Calculated properties

MnZn2 (I4/mmm) by DFT (r2SCAN) → atomic volume 14.2 Å³ per atom
OsK2O2Cl4 (#139) by DFT (r2SCAN) → m_e* 9.60 mₑ
Bi3Pd4CaBa2 (#115) by r2SCAN+rVV10 → imaginary part of the interband dielectric function at 3 eV 10, imaginary part of the interband dielectric function at 5 eV 6.8
Au2HoSi2 (#139) by DFT (r2SCAN) → formation energy per atom -0.58 eV per atom
Mg5InSn6 (Immm) by DFT (r2SCAN) → unscreened Drude plasma frequency ħω_p 7.65 eV, minimum unscreened plasma energy over polarizations 5.91 eV, lowest plasmon excitation energy 12.66 eV, quasi-static Q_LSPR (−ε_1/ε_2) at 633 nm 1.2, α_s (opaque sample) 17 %, luminous transmittance of a 10 nm thick film 17 %
Sr2TiF7 (P21/c) by hybrid DFT (HSE06) → computed energy band gap 3.27 eV
Zr3AlB4 (Pmmm) by DFT (r2SCAN) → intensity reflection coefficient at 450 nm 49 %, intensity reflection coefficient at 550 nm 49 %, intensity reflection coefficient at 633 nm 49 %, intensity reflection coefficient at 650 nm 49 %
V4YGd3O16 (#21) by DFT (r2SCAN) → V_zz at the Y nucleus 3.77 ×10²¹ V/m², η_Q(Y) 0.13
Na6Cl5F (#12) by hybrid DFT (HSE06) → computed energy band gap 6.34 eV
ThRb4O4 (#12) by DFT (r2SCAN) → computed minimum direct band gap 1.73 eV, bandgap calculated with spin–orbit coupling (SOC) 1.39 eV
AuSc4C2P (#187) by DFT (r2SCAN) → V_zz at the C nucleus 0.57 ×10²¹ V/m², η_Q(C) 0.00, V_zz at the P nucleus -2.22 ×10²¹ V/m², η_Q(P) 0.00
Al3Ir4Sc (#123) by DFT (r2SCAN) → real dielectric function ε_1(633 nm) 8.0, imaginary part of the dielectric function at 633 nm 14